[r2SCAN+rVV10] C₁₄H₁₄O₅ (space group P-1): volume = 8.6 Å3/atom
[DFT (r2SCAN)] Y3Sc2In3 (space group Immm): formation energy from the elements = -0.47 eV per atom
[DFT (r2SCAN)] B₆Fe₁₂Y (space group R-3m): Fe–B nearest-neighbor distance = 2.05 Å, Y–B nearest-neighbor distance = 3.01 Å
[DFT (r2SCAN)] GaZn₂ (space group I4/mmm): interband contribution to ε2 at 0.5 eV = 24, interband contribution to ε2 at 0.75 eV = 33, interband contribution to ε2 at 1 eV = 15, interband contribution to ε2 at 1.25 eV = 12, interband contribution to ε2 at 1.5 eV = 11, interband contribution to ε2 at 2 eV = 34